HSE06 on r2SCAN geometries (VASP) gives Cl on Se's site at the I2 stacking fault on (0001) in CdSe (P63mc) (charge +1) (remark: not checked against measurements; uncertain by about 0.01 eV from the potential step across the fault) a segregation energy (on the site nearest the fault plane, negative if bound, from the side of the polar fault on which the guest's energy is lower) of 0.027 eV and a segregation energy (on the lowest site near the fault, negative if bound, from the side of the polar fault on which the guest's energy is lower) of -0.003 eV.